formula; symmetry; functional; interband imaginary permittivity ε″ at 0.5 eV; interband imaginary permittivity ε″ at 0.75 eV; interband imaginary permittivity ε″ at 1 eV; interband imaginary permittivity ε″ at 1.25 eV; interband imaginary permittivity ε″ at 1.5 eV; interband imaginary permittivity ε″ at 2 eV
CaCuZnAl; R3m, No. 160; r²SCAN; 52; 20; 23; 17; 13; 8.0